Calculated properties

Si4GeC3 (P-43m)
functional: PBEsol
remark: doubtful
density of states N(E) averaged over approximately E$_F$ ± 0.2 eV: 0.114 states/eV per atom